Computed values

GaSb:Ge (F-43m, [Ge] = 1.1×10²¹ cm⁻³, 6.25% of the Ga sublattice), ordered neutral dopants, r2SCAN+rVV10 lattice parameters of the pristine host, spin-orbit coupling neglected by LAK on r2SCAN geometries (remark: not checked against measurements) → n/ND 1
P6_3mc InN with a substitutional Se_N concentration of 4.5×10²⁰ cm⁻³ (1.39% of N sites), non-SOC calculation, ordered array of neutral impurities, host at its undoped r2SCAN lattice constants by TASK on r2SCAN geometries (remark: not checked against measurements) → n/ND 1
HfS2 in space group P-3m1 doped to 6.2×10²⁰ cm⁻³ with Cl on the S sublattice (2.08% of sites), layered bulk, neutral dopants in a periodic supercell, undoped r2SCAN+rVV10 lattice parameters, without SOC by LAK on r2SCAN+rVV10 geometries (remark: not checked against measurements) → n/ND 1
ZnTe (F-43m) with I replacing 1.56% of the Te atoms (2.8×10²⁰ cm⁻³), ordered neutral dopants, r2SCAN+rVV10 lattice parameters of the pristine host, spin-orbit coupling neglected by r2SCAN meta-GGA (remark: not checked against measurements) → n/ND 1